When otavite (cadmium carbonate) (+3% isotropic strain within the (0001) plane) is calculated with GGA-PBEsol, the hole mass (harmonic mean over directions) is 1.660 m_e, the energy relative to the unstrained cell is 10.33 meV/atom and the mean in-plane stress, positive in tension is 4.942 GPa.
We ran r²SCAN on SnHfO4 [P-421m] (+3% uniaxial strain along [110], other dimensions held) and found that its hole mass (harmonic mean over directions) is 1.753 m_e, its energy relative to the unstrained cell is 13.70 meV/atom and its uniaxial stress, positive in tension is 11.89 GPa.
We ran MS2 on GaAl$_{7}$As$_{4}$Sb$_{4}$ [Cm] and found that its hole mass (harmonic mean over directions) is 0.257 m_e.
When Zn3SeTe2 [P3m1] (+2% biaxial strain in the (0001) plane, other dimensions held) is calculated with GGA-PBEsol, the hole mass (harmonic mean over directions) is 0.213 m_e, the energy relative to the unstrained cell is 7.414 meV/atom and the mean in-plane stress, positive in tension is 2.328 GPa.
When H$_{12}$CuGeN$_{2}$O$_{6}$ [P$\bar{1}$] is calculated with r²SCAN, the hole mass (harmonic mean over directions) is 2.124 m_e and the largest spin moment on one atom is 0.658 μB.
We ran mBJ on CsCdAs$_{3}$O$_{6}$ [R3] (remark: doubtful) and found that its hole mass (harmonic mean over directions) is 1.221 m_e.
We ran GGA-PBEsol on Pb$_{2}$Hg$_{3}$S$_{4}$Se [Imm2] (remark: doubtful) and found that its hole mass (harmonic mean over directions) is 0.483 m_e.
When Pb$_{2}$HfSnO$_{6}$ [Pmm2] (at the lattice parameters of Pb$_{2}$TiSnO$_{6}$) is calculated with GGA-PBE, the hole mass (harmonic mean over directions) is 0.527 m_e.
We ran DFT-LDA on Al$_{4}$PAs$_{3}$ [Pmm2] (at the lattice parameters of Ga$_{4}$PAs$_{3}$) (remark: doubtful) and found that its hole mass (harmonic mean over directions) is 0.293 m_e.
When yttrium tantalate (YTaO$_{4}$) [I$\bar{4}$m2] is calculated with vdW-DF2, the hole mass (harmonic mean over directions) is 2.901 m_e.
When willemite-II Si3N4 [I-43d] (-4.5% biaxial strain in the (110) plane, other dimensions held) is calculated with GFN1-xTB (tight binding) (remark: doubtful), the hole mass (harmonic mean over directions) is 2.128 m_e.
When ScGa3O6 [Cm] is calculated with optB86b-vdW (remark: doubtful), the hole mass (harmonic mean over directions) is 4.719 m_e.
When Cd2Hg2Cl3I5 [Pmm2] (+1% biaxial strain in the (001) plane) is calculated with PBE+D3(BJ), the hole mass (harmonic mean over directions) is 0.816 m_e, the energy relative to the unstrained cell is 0.339 meV/atom and the mean in-plane stress, positive in tension is 0.151 GPa.
We ran GGA-PBE on ScInN$_{2}$ [P4/nmm] and found that its hole mass (harmonic mean over directions) is 0.512 m_e, its shear modulus (Hill average) is 112.2 GPa, its Young's modulus (Hill average) is 277.8 GPa, its elastic constant C11 is 347.9 GPa and its elastic constant C12 is 63.37 GPa.
We ran PBE+D3(BJ) on CaIn$_{2}$Se$_{4}$ [I$\bar{4}$2m] and found that its hole mass (harmonic mean over directions) is 1.444 m_e.
When vacancy-ordered double perovskite cesium hexachloroplumbate(IV) [Fm$\bar{3}$m] (uniaxial strain ε = +0.75% along [111]) is calculated with RPBE (remark: doubtful), the hole mass (harmonic mean over directions) is 2.251 m_e.
We ran DFT-LDA on AuAlC$_{2}$O$_{6}$ [R$\bar{3}$] (remark: doubtful) and found that its hole mass (harmonic mean over directions) is 2.795 m_e.
We ran r²SCAN on MgZn4O5 [C2/m] (-1.5% biaxial strain in the (001) plane, other dimensions held) (remark: doubtful) and found that its hole mass (harmonic mean over directions) is 0.877 m_e.
We ran GGA-PBE on GeBi$_{2}$Te$_{4}$ [R$\bar{3}$m] (3 GPa) and found that its hole mass (harmonic mean over directions) is 0.037 m_e.
When W3MoSSe7 [P3m1] (-1% biaxial strain in the (0001) plane) is calculated with rev-vdW-DF2, the hole mass (harmonic mean over directions) is 1.142 m_e, the energy relative to the unstrained cell is 3.082 meV/atom and the mean in-plane stress, positive in tension is -2.381 GPa.
When Ta2O5 [Cmmm] (-1.5% biaxial strain in the (010) plane, other dimensions held) is calculated with DFT-LDA, the hole mass (harmonic mean over directions) is 1.957 m_e and the mean in-plane stress, positive in tension is -9.945 GPa.
When InGa5S6 [Cm] is calculated with r²SCAN+D3(BJ), the hole mass (harmonic mean over directions) is 0.458 m_e.
When YScAl4N6 [Cm] is calculated with GGA-PBE, the hole mass (harmonic mean over directions) is 0.483 m_e.
We ran GGA-PBE on WTeO$_{6}$ [P4/mbm] (remark: doubtful) and found that its hole mass (harmonic mean over directions) is 1.729 m_e.